Relaxed structures from a DFT study of Tl on Si's site at the perfect 60° dislocation in Si (Fd-3m)

They can include metastable forms and reference structures, such as a clean host or a free molecule. Learned potentials proposed many of the starting structures, and made any amorphous part.

The defect in the dipole's cell (Si575Tl, net moment 1 μB), relaxed in r2SCAN:
576
Lattice="18.2425 -18.9558 -1.0481 21.6862 18.9558 0.6063 0 0 15.3992" pbc="T T T"
Si 17.619 -2.762 -0.06
Si 23.774 -0.409 -0.15
Si 25.906 0.431 -0.139
Si 19.829 -16.201 0.007
Si 22.113 -15.402 0.021
Si 15.471 -3.599 0.007
Si 22.091 -3.564 -0.03
Si 24.296 -2.743 -0.005
Si 15.493 -15.431 0.066
Si 15.644 -13.08 0.133
Si 22.277 -13.034 0.07
Si 17.848 -12.251 0.088
Si 24.549 -12.269 0.111
Si 17.89 -9.891 0.106
Si 24.593 -9.874 0.109
Si 20.1 -9.087 0.082
Si 13.496 -6.837 0.143
Si 20.042 -6.725 0.052
Si 26.836 -6.644 0.125
Si 15.637 -5.952 0.086
Si 22.251 -5.929 0.052
Si 29.078 -3.278 0.147
Si 11.296 -3.184 0.141
Si 13.54 -9.155 0.172
Si 26.848 -9.07 0.169
Si 29.087 -5.74 0.187
Si 11.34 -9.888 0.339
Si 10.89 -0.935 0.329
Si 31.539 -2.615 0.361
Si 9.126 -6.149 0.477
Si 38.808 -0.426 0.513
Si 32.297 -0.325 0.523
Si 34.559 0.395 0.548
Si 6.912 -6.794 0.597
Si 9.142 -3.862 0.584
Si 34.96 2.739 0.726
Si 4.992 -2.75 0.752
Si 30.807 3.821 0.9
Si 33.028 6.761 0.878
Si 5.439 -0.414 0.966
Si 7.712 0.309 1.036
Si 1.156 0.411 0.971
Si 30.814 6.109 0.997
Si 8.402 2.62 1.132
Si 28.598 9.854 1.13
Si 28.679 3.039 1.279
Si 10.84 3.293 1.341
Si 10.84 5.747 1.296
Si 26.455 6.771 1.295
Si 13.084 9.067 1.315
Si 26.407 9.1 1.281
Si 24.303 13.061 1.342
Si 29.105 0.778 1.362
Si 17.672 5.914 1.431
Si 24.298 5.926 1.383
Si 13.091 6.64 1.359
Si 19.885 6.709 1.426
Si 19.835 9.072 1.397
Si 15.341 9.867 1.374
Si 22.047 9.874 1.37
Si 22.096 12.234 1.391
Si 15.388 12.262 1.375
Si 17.664 13.023 1.413
Si 24.46 15.414 1.415
Si 15.616 2.727 1.494
Si 22.303 2.745 1.534
Si 17.823 3.548 1.513
Si 24.458 3.575 1.463
Si 17.835 15.391 1.465
Si 20.122 16.188 1.474
Si 13.967 -0.458 1.675
Si 20.506 -0.417 1.737
Si 16.104 0.389 1.664
Si 27.157 -0.318 1.812
Si 22.673 0.401 1.755
Si 18.768 -15.399 1.946
Si 18.746 -3.571 1.882
Si 14.371 -2.809 1.926
Si 20.928 -2.762 1.873
Si 16.534 -16.236 1.97
Si 18.935 -13.039 2.002
Si 21.172 -12.239 1.997
Si 21.218 -9.872 2.007
Si 16.795 -9.099 2.036
Si 23.455 -9.083 2.024
Si 16.733 -6.746 2.012
Si 23.412 -6.705 1.989
Si 18.916 -5.93 1.969
Si 25.644 -5.89 2.028
Si 12.361 -3.911 2.045
Si 25.526 -3.509 1.951
Si 27.763 -2.623 2.02
Si 14.584 -12.262 2.066
Si 14.613 -9.926 2.094
Si 27.973 -9.916 2.112
Si 30.225 -6.607 2.137
Si 12.432 -6.193 2.121
Si 32.518 -5.873 2.248
Si 10.235 -9.168 2.3
Si 32.644 -3.486 2.289
Si 10.227 -6.868 2.363
Si 34.997 -2.758 2.353
Si 31.233 0.69 2.359
Si 5.864 -5.97 2.544
Si 8.123 -2.955 2.543
Si 35.548 -0.434 2.463
Si 37.805 0.38 2.467
Si 5.938 -3.643 2.643
Si 33.975 3.615 2.673
Si 10.843 -0.902 2.773
Si 31.774 2.936 2.773
Si 34.065 5.944 2.774
Si 2.197 -0.4 2.897
Si 4.484 0.404 2.935
Si 8.567 -0.673 2.956
Si 4.958 2.742 2.993
Si 29.717 6.818 2.965
Si 29.697 9.122 3.028
Si 7.302 3.466 3.059
Si 7.422 5.858 3.093
Si 27.557 6.014 3.21
Si 9.709 6.603 3.198
Si 11.96 9.912 3.221
Si 25.316 9.913 3.202
Si 25.348 12.244 3.246
Si 12.145 2.626 3.321
Si 27.661 3.682 3.299
Si 14.282 5.881 3.304
Si 16.516 6.695 3.342
Si 23.191 6.723 3.307
Si 16.479 9.075 3.308
Si 23.138 9.076 3.285
Si 18.719 9.861 3.321
Si 18.772 12.229 3.334
Si 21.013 13.028 3.327
Si 25.559 2.788 3.406
Si 14.39 3.497 3.382
Si 21.169 3.558 3.439
Si 21.004 5.916 3.355
Si 21.193 15.388 3.388
Si 23.436 16.219 3.367
Si 12.681 0.306 3.502
Si 18.985 2.749 3.458
Si 17.203 -0.424 3.635
Si 19.363 0.401 3.631
Si 23.887 -0.398 3.699
Si 26.048 0.474 3.71
Si 22.097 -3.558 3.819
Si 17.626 -2.767 3.797
Si 24.31 -2.743 3.844
Si 19.833 -16.199 3.86
Si 15.481 -15.432 3.904
Si 22.112 -15.395 3.871
Si 22.276 -13.029 3.92
Si 17.846 -12.252 3.935
Si 20.1 -9.086 3.93
Si 20.044 -6.722 3.898
Si 15.636 -5.958 3.942
Si 22.256 -5.924 3.9
Si 15.481 -3.603 3.852
Si 11.218 -3.002 3.854
Si 15.638 -13.078 3.972
Si 24.548 -12.265 3.959
Si 17.889 -9.892 3.954
Si 24.593 -9.873 3.958
Si 26.848 -9.072 4.018
Si 13.509 -6.875 4.048
Si 26.836 -6.647 3.975
Si 29.089 -5.759 4.038
Si 29.078 -3.311 3.993
Si 13.543 -9.185 4.051
Si 11.338 -9.907 4.193
Si 31.515 -2.643 4.205
Si 9.134 -6.1 4.314
Si 32.123 -0.321 4.268
Si 34.449 0.405 4.349
Si 6.921 -6.762 4.438
Si 9.134 -3.801 4.408
Si 38.829 -0.435 4.377
Si 5.018 -2.752 4.617
Si 34.942 2.735 4.565
Si 33.018 6.74 4.733
Si 1.152 0.414 4.822
Si 30.807 3.783 4.767
Si 5.542 -0.426 4.856
Si 30.804 6.081 4.855
Si 7.884 0.288 4.973
Si 8.435 2.626 4.992
Si 28.599 9.886 4.974
Si 26.43 6.84 5.098
Si 26.397 9.153 5.107
Si 10.856 3.301 5.2
Si 10.847 5.752 5.151
Si 24.295 5.94 5.228
Si 13.096 6.642 5.21
Si 13.086 9.068 5.166
Si 19.834 9.073 5.246
Si 15.343 9.865 5.226
Si 22.048 9.876 5.217
Si 22.098 12.236 5.241
Si 15.392 12.257 5.227
Si 24.309 13.058 5.195
Si 15.603 2.728 5.34
Si 28.719 2.96 5.273
Si 24.444 3.586 5.314
Si 17.667 5.912 5.28
Si 19.881 6.708 5.275
Si 17.667 13.016 5.264
Si 17.841 15.381 5.317
Si 24.476 15.413 5.273
Si 20.125 16.182 5.325
Si 22.295 2.754 5.376
Si 17.817 3.544 5.36
Si 13.829 -0.503 5.497
Si 15.992 0.378 5.498
Si 20.529 -0.415 5.564
Si 22.689 0.409 5.56
Si 18.752 -3.572 5.735
Si 20.933 -2.761 5.722
Si 27.238 -0.321 5.688
Si 16.522 -16.234 5.812
Si 18.763 -15.403 5.794
Si 21.17 -12.241 5.848
Si 23.412 -6.704 5.839
Si 18.925 -5.93 5.819
Si 12.288 -3.741 5.808
Si 25.532 -3.507 5.801
Si 14.372 -2.811 5.763
Si 18.931 -13.042 5.851
Si 14.598 -12.276 5.92
Si 21.217 -9.872 5.857
Si 16.801 -9.096 5.886
Si 23.455 -9.084 5.874
Si 16.742 -6.742 5.862
Si 12.384 -6.066 5.936
Si 25.646 -5.889 5.879
Si 27.78 -2.638 5.867
Si 14.63 -9.951 5.953
Si 27.974 -9.913 5.963
Si 30.228 -6.609 5.991
Si 10.239 -9.147 6.14
Si 32.519 -5.871 6.098
Si 32.644 -3.483 6.137
Si 10.219 -6.844 6.202
Si 34.993 -2.757 6.196
Si 35.49 -0.423 6.268
Si 37.774 0.383 6.296
Si 31.381 0.653 6.252
Si 5.881 -5.962 6.4
Si 8.185 -2.952 6.417
Si 29.096 0.876 6.4
Si 5.983 -3.632 6.509
Si 34.009 3.623 6.532
Si 31.821 2.939 6.631
Si 34.078 5.949 6.626
Si 2.186 -0.402 6.729
Si 4.45 0.413 6.746
Si 4.959 2.746 6.835
Si 29.708 6.849 6.803
Si 8.77 -0.728 6.914
Si 7.303 3.48 6.9
Si 7.421 5.867 6.939
Si 29.7 9.148 6.867
Si 27.503 6.168 7.028
Si 9.709 6.609 7.047
Si 27.572 3.884 7.072
Si 23.139 9.085 7.135
Si 11.962 9.912 7.073
Si 25.322 9.914 7.06
Si 25.36 12.248 7.101
Si 12.148 2.596 7.181
Si 25.555 2.797 7.241
Si 14.387 3.488 7.237
Si 14.279 5.874 7.158
Si 21.007 5.918 7.204
Si 16.514 6.691 7.194
Si 23.191 6.732 7.154
Si 16.478 9.071 7.159
Si 18.718 9.857 7.173
Si 18.771 12.224 7.186
Si 21.012 13.022 7.178
Si 21.188 15.382 7.238
Si 23.426 16.216 7.211
Si 18.983 2.75 7.305
Si 21.166 3.558 7.287
Si 17.198 -0.42 7.444
Si 12.746 0.281 7.427
Si 23.81 -0.399 7.52
Si 19.368 0.401 7.45
Si 25.952 0.448 7.509
Si 17.617 -2.761 7.639
Si 19.834 -16.203 7.708
Si 22.117 -15.403 7.721
Si 15.47 -3.598 7.706
Si 22.097 -3.558 7.668
Si 24.305 -2.736 7.688
Si 15.495 -15.432 7.762
Si 15.643 -13.081 7.83
Si 22.279 -13.033 7.77
Si 24.551 -12.268 7.811
Si 17.848 -12.25 7.786
Si 17.891 -9.891 7.804
Si 24.594 -9.873 7.809
Si 20.101 -9.085 7.781
Si 13.497 -6.834 7.842
Si 20.045 -6.722 7.751
Si 26.84 -6.643 7.826
Si 15.637 -5.95 7.785
Si 22.256 -5.924 7.75
Si 29.092 -3.297 7.847
Si 11.297 -3.18 7.84
Si 13.541 -9.151 7.871
Si 26.849 -9.07 7.869
Si 29.093 -5.751 7.891
Si 11.342 -9.88 8.036
Si 10.889 -0.933 8.031
Si 31.539 -2.628 8.06
Si 9.127 -6.143 8.177
Si 38.819 -0.43 8.214
Si 32.235 -0.321 8.174
Si 34.516 0.398 8.225
Si 6.912 -6.785 8.297
Si 9.142 -3.857 8.284
Si 34.964 2.733 8.421
Si 4.993 -2.752 8.453
Si 30.802 3.85 8.582
Si 33.029 6.771 8.573
Si 5.441 -0.415 8.668
Si 7.713 0.309 8.737
Si 1.165 0.408 8.672
Si 30.814 6.134 8.688
Si 8.403 2.619 8.833
Si 28.596 9.866 8.83
Si 29.046 0.922 8.859
Si 28.638 3.175 8.975
Si 10.841 3.293 9.042
Si 10.841 5.747 8.997
Si 26.421 6.841 8.987
Si 13.085 9.066 9.018
Si 26.39 9.152 8.981
Si 24.305 13.057 9.044
Si 17.672 5.915 9.13
Si 24.286 5.942 9.078
Si 13.092 6.64 9.06
Si 19.885 6.71 9.126
Si 19.835 9.072 9.097
Si 15.342 9.865 9.077
Si 22.048 9.875 9.069
Si 22.097 12.233 9.092
Si 15.39 12.26 9.08
Si 17.666 13.019 9.114
Si 24.462 15.41 9.116
Si 15.616 2.728 9.193
Si 22.29 2.753 9.226
Si 17.823 3.55 9.211
Si 24.438 3.59 9.152
Si 17.837 15.387 9.167
Si 20.125 16.185 9.175
Si 13.967 -0.457 9.376
Si 20.505 -0.415 9.417
Si 16.104 0.39 9.364
Si 22.672 0.408 9.417
Si 27.178 -0.284 9.456
Si 18.769 -15.399 9.643
Si 18.746 -3.569 9.579
Si 25.536 -3.491 9.646
Si 14.371 -2.807 9.626
Si 20.928 -2.759 9.568
Si 16.535 -16.236 9.666
Si 18.936 -13.038 9.699
Si 21.173 -12.237 9.695
Si 21.221 -9.869 9.705
Si 16.796 -9.097 9.734
Si 23.457 -9.078 9.723
Si 16.734 -6.744 9.71
Si 23.417 -6.697 9.687
Si 18.917 -5.929 9.667
Si 25.65 -5.877 9.726
Si 12.361 -3.909 9.745
Si 27.777 -2.598 9.704
Si 14.584 -12.26 9.763
Si 14.613 -9.924 9.792
Si 27.973 -9.916 9.813
Si 30.225 -6.608 9.843
Si 12.434 -6.19 9.82
Si 10.238 -9.161 9.998
Si 32.517 -5.871 9.952
Si 32.639 -3.481 9.995
Si 31.172 0.72 9.99
Si 10.229 -6.862 10.062
Si 34.993 -2.758 10.051
Si 35.53 -0.431 10.134
Si 5.865 -5.971 10.248
Si 8.124 -2.955 10.245
Si 37.795 0.381 10.152
Si 5.939 -3.643 10.346
Si 31.773 2.945 10.441
Si 33.976 3.618 10.36
Si 10.843 -0.902 10.476
Si 34.065 5.947 10.467
Si 2.2 -0.403 10.599
Si 4.486 0.403 10.636
Si 8.567 -0.673 10.658
Si 4.959 2.741 10.694
Si 29.719 6.831 10.662
Si 29.699 9.133 10.727
Si 7.303 3.465 10.76
Si 7.422 5.858 10.793
Si 27.53 6.104 10.89
Si 9.709 6.603 10.898
Si 11.96 9.911 10.924
Si 25.312 9.92 10.92
Si 12.146 2.626 11.022
Si 27.604 3.794 10.956
Si 14.283 5.88 11.006
Si 16.518 6.694 11.044
Si 23.188 6.726 11.01
Si 16.48 9.074 11.01
Si 23.135 9.079 10.988
Si 18.72 9.859 11.024
Si 18.774 12.227 11.036
Si 25.346 12.248 10.956
Si 21.015 13.026 11.029
Si 25.536 2.819 11.092
Si 14.391 3.497 11.083
Si 21.166 3.558 11.139
Si 21.003 5.917 11.057
Si 21.194 15.386 11.09
Si 23.438 16.215 11.069
Si 12.683 0.306 11.204
Si 18.984 2.75 11.158
Si 17.212 -0.423 11.331
Si 19.373 0.402 11.324
Si 26.009 0.499 11.335
Si 23.862 -0.388 11.357
Si 22.096 -3.554 11.515
Si 17.628 -2.765 11.496
Si 24.307 -2.732 11.535
Si 19.829 -16.199 11.558
Si 15.481 -15.429 11.597
Si 22.11 -15.395 11.57
Si 22.275 -13.029 11.619
Si 17.848 -12.251 11.632
Si 20.101 -9.085 11.628
Si 20.045 -6.72 11.596
Si 15.638 -5.956 11.64
Si 22.256 -5.922 11.597
Si 15.483 -3.601 11.551
Si 11.219 -3.003 11.555
Si 15.639 -13.074 11.668
Si 24.547 -12.264 11.658
Si 17.891 -9.89 11.652
Si 24.592 -9.871 11.657
Si 26.847 -9.07 11.717
Si 13.511 -6.873 11.746
Si 26.834 -6.644 11.674
Si 29.083 -5.747 11.739
Si 29.069 -3.291 11.69
Si 13.546 -9.182 11.75
Si 11.34 -9.903 11.89
Si 31.507 -2.619 11.907
Si 32.101 -0.288 11.927
Si 9.135 -6.102 12.016
Si 34.442 0.411 12.022
Si 6.922 -6.765 12.141
Si 9.134 -3.803 12.109
Si 38.817 -0.432 12.068
Si 5.017 -2.752 12.319
Si 34.94 2.742 12.255
Si 30.817 3.782 12.437
Si 33.025 6.745 12.428
Si 1.144 0.415 12.517
Si 30.811 6.081 12.545
Si 5.541 -0.426 12.558
Si 7.883 0.288 12.675
Si 8.435 2.625 12.693
Si 28.601 9.881 12.679
Si 28.7 3.014 12.813
Si 26.434 6.831 12.827
Si 26.399 9.148 12.825
Si 10.856 3.3 12.9
Si 10.847 5.752 12.851
Si 24.294 5.941 12.931
Si 13.096 6.642 12.911
Si 13.086 9.068 12.868
Si 19.835 9.071 12.95
Si 15.343 9.866 12.927
Si 22.048 9.874 12.922
Si 22.098 12.234 12.945
Si 15.39 12.259 12.929
Si 24.31 13.056 12.905
Si 15.605 2.726 13.041
Si 24.438 3.587 13.019
Si 17.67 5.909 12.982
Si 19.883 6.706 12.98
Si 17.666 13.018 12.964
Si 17.837 15.384 13.016
Si 24.476 15.412 12.979
Si 20.121 16.184 13.023
Si 22.29 2.753 13.078
Si 17.82 3.541 13.063
Si 13.835 -0.504 13.197
Si 16 0.377 13.198
Si 20.538 -0.412 13.261
Si 26.967 -0.375 13.346
Si 22.7 0.411 13.257
Si 18.755 -3.569 13.434
Si 20.935 -2.759 13.421
Si 16.515 -16.233 13.51
Si 18.757 -15.403 13.493
Si 21.167 -12.243 13.547
Si 23.403 -6.711 13.538
Si 18.928 -5.927 13.518
Si 12.288 -3.745 13.508
Si 25.508 -3.519 13.499
Si 14.373 -2.813 13.463
Si 18.928 -13.043 13.55
Si 14.615 -12.259 13.619
Si 21.213 -9.875 13.556
Si 16.808 -9.088 13.585
Si 23.45 -9.089 13.574
Si 16.746 -6.736 13.561
Si 12.383 -6.07 13.636
Si 25.635 -5.901 13.579
Si 27.743 -2.638 13.556
Si 14.639 -9.938 13.652
Si 27.973 -9.911 13.662
Si 30.224 -6.601 13.69
Si 10.238 -9.157 13.84
Si 32.515 -5.861 13.795
Si 32.64 -3.468 13.835
Si 10.218 -6.853 13.902
Si 34.99 -2.751 13.893
Si 35.477 -0.417 13.957
Si 37.764 0.385 13.987
Tl 29.161 0.621 14.021
Si 31.648 0.733 13.986
Si 5.882 -5.964 14.102
Si 8.185 -2.954 14.118
Si 5.983 -3.634 14.209
Si 34.042 3.662 14.226
Si 31.855 3.013 14.325
Si 34.098 5.978 14.325
Si 2.178 -0.398 14.427
Si 4.445 0.415 14.445
Si 4.957 2.747 14.534
Si 29.716 6.823 14.503
Si 8.769 -0.73 14.614
Si 7.302 3.481 14.599
Si 7.42 5.868 14.638
Si 29.699 9.128 14.569
Si 27.532 6.077 14.725
Si 9.708 6.61 14.746
Si 27.619 3.763 14.751
Si 23.142 9.079 14.839
Si 11.96 9.917 14.772
Si 25.328 9.901 14.776
Si 25.363 12.239 14.809
Si 12.149 2.594 14.88
Si 25.552 2.777 14.939
Si 14.388 3.486 14.937
Si 14.279 5.873 14.858
Si 21.011 5.914 14.908
Si 16.514 6.69 14.894
Si 23.197 6.726 14.862
Si 16.478 9.07 14.859
Si 18.716 9.858 14.873
Si 18.77 12.225 14.886
Si 21.01 13.024 14.878
Si 21.185 15.384 14.937
Si 23.422 16.22 14.911
Si 18.987 2.748 15.009
Si 21.172 3.554 14.995
Si 17.208 -0.42 15.146
Si 12.747 0.279 15.125
Si 19.381 0.4 15.156
